Computed values

Zr<sub>3</sub>O [P6<sub>3</sub>22, #182] by a learned potential, on slabs that it relaxed and DFT didn't -> Wulff-averaged surface energy from slabs optimized by a machine learning interatomic potential without DFT relaxation 2.088 J m-2, area fraction of the dominant facet family in the Wulff shape (MLIP-relaxed slabs, no DFT relaxation) 56 %, flatness of the equilibrium crystal shape from slabs relaxed with a machine-learning potential rather than DFT 1, equilibrium morphology elongation (slabs optimised with an ML potential, not with DFT) 1.05, Wulff shape sphericity (MLIP-relaxed slabs, no DFT relaxation) 0.96
Pm<sub>15</sub>LuSe<sub>8</sub>O<sub>48</sub> [P1, #1] by HSE06 (remark: 4f levels left out) -> calculated E<sub>g</sub>^SOC 4.81 eV
TiBe<sub>8</sub>Sn<sub>7</sub>As<sub>16</sub> [I-4, #82], (100) face by r²SCAN -> E<sub>surf</sub> 0.8 J m-2
PbGeO3 [R-3], (0001) surface by r²SCAN -> E<sub>surf</sub> 0.4 J m-2
SrLaFeO4 [I4mm] by r2SCAN+U -> formation energy per atom -2.9 eV per atom
Ta2Cr [I4/mmm] by r2SCAN+rVV10 -> volume per atom 16 Å3/atom
La<sub>10</sub>Sn<sub>3</sub>Bi<sub>3</sub> [P-62m, #189] by r2SCAN+rVV10 -> net magnetic moment μ 0.4 μB/atom
TlHP2O7 [P21/c], (11-1) surface by r2SCAN+rVV10 -> E<sub>surf</sub> 0.5 J m-2
K<sub>2</sub>AuZn [R3m, #160] by r2SCAN+rVV10 -> volume per atom 38 Å3/atom
Zr<sub>2</sub>TaC<sub>3</sub> [I4/mmm, #139] by PBEsol -> modulus of rigidity (G) 200 GPa, E 481 GPa
La<sub>3</sub>Mg<sub>4</sub>Rh<sub>4</sub> [Immm, #71] by r²SCAN -> volumetric mass density 6.47 g/cc, energy relative to competing phases 43 meV/atom, cohesive energy of the solid 4.23 eV per atom, DOS(E<sub>F</sub>) 0.42 per eV per atom
Te2SeO7 [Pmn21], (010) surface by r2SCAN+rVV10 -> E<sub>surf</sub> 0.3 J m-2
LaBi<sub>3</sub>Se<sub>6</sub> [P2<sub>1</sub>/m, #11] by r2SCAN+rVV10 -> formation energy per atom -0.9 eV per atom
Y<sub>6</sub>RuO<sub>12</sub> [R-3, #148] by HSE06 -> calculated E<sub>gap</sub> 1.1 eV
Gd<sub>3</sub>NSe<sub>3</sub> [Pnma, #62] by r²SCAN (remark: the magnetic order is undecided) -> net magnetic moment μ 1.0 μB/atom
Tb2Co2In [Cmmm], (010) surface by the study of a molecule's splitting in DFT (r2SCAN, on a path from the gas that only a learned potential relaxed) (remark: on the Tb side of (010)) -> r²SCAN barrier height E<sub>b</sub> for dissociative chemisorption of gaseous H<sub>2</sub> 0 eV
Ra<sub>3</sub>LaO<sub>4</sub> [C2/m, #12] by r²SCAN -> modulus of rigidity (G) 38 GPa, E 97 GPa
ZrMnSb [P4/nmm, #129] by r²SCAN -> volumetric mass density 7.41 g/cc, energy relative to competing phases 27 meV/atom, cohesive energy of the solid 4.34 eV per atom, DOS(E<sub>F</sub>) 0.50 per eV per atom
Fe<sub>3</sub>Ir<sub>13</sub> [Amm2, #38], (111) face by r²SCAN -> E<sub>surf</sub> 2.4 J m-2
orthorhombic Sr<sub>2</sub>ScGaO<sub>5</sub> by HSE06 -> calculated E<sub>gap</sub> 4.5 eV
ReCd<sub>11</sub>As<sub>24</sub> [C222, #21] by r²SCAN -> formation energy per atom 0.0 eV per atom
witherite (BaCO<sub>3</sub>) [Pnma, #62], gap: HSE06, wavelength: 589, thickness: 500 by r2SCAN with independent particles and HSE06's gap, where absorption reaches 1 per μm (remark: 0.95 eV above the gap) -> threshold energy hν for an absorption coefficient of 1 per micron 7.22 eV
KAu<sub>2</sub>Cd<sub>4</sub> [P4<sub>2</sub>/mnm, #136], point defect Va<sub>Cd</sub><sup>×</sup> by r²SCAN -> vacancy-induced Δμ<sub>tot</sub> 0.00 μB
Mn6BP [C2] by r²SCAN -> volume per atom 12 Å3/atom